TlAt [#225] was studied in DFT-HSE06, where its computed band gap equals 2.29 eV.
Within HSEsol, ZrAl4C4 [#164] is found to have a computed band gap of 0.33 eV.